Simulation summary

Formula, Symmetry, System, Functional, Calculated band gap [eV]
Hg2I4BrCl, P1, -, HSEsol, 2.81
Al4BP5, R3m, in the Al4BAs5 lattice, hybrid DFT (HSE06), 1.51